Within ωB97M-V/C-PCM//B3LYP-D4, Si-O bond breaking by F⁻(aq) in SiO2 modeled as a SiF3-OSiH3 cluster (1 further explicit water, etchant at 1 mol/L, associative path) (remark: this method missed its lab check; the change with temperature is unreliable; with so few waters the barrier may be far off) is found to have a log10 of the Eyring rate per bond in s⁻¹ (80 °C, 1 mol/L of etchant) of 1.7.
cleavage of the Ti-N linkage between Ti(NH2)3 and NHTi(NH2)3 by HCl in aqueous solution (cluster model of a nitrogen-rich Ti nitride) (3 further explicit waters, etchant at 1 mol/L, its parts already together, direct path with no adduct) was studied in ωB97M-V/C-PCM//B3LYP-D4 (remark: this method missed its lab check; the change with temperature is unreliable; the metal has fewer neighbors than in many solids, so may react far more easily than its film; the metal may hold too few waters; ωB97M-V's barriers on metals are below measured ones; forms with a further bridge, which can be much lower, were left out), where its log10 of the Eyring rate per bond in s⁻¹ (80 °C, 1 mol/L of preassociated etchant) equals 2.8.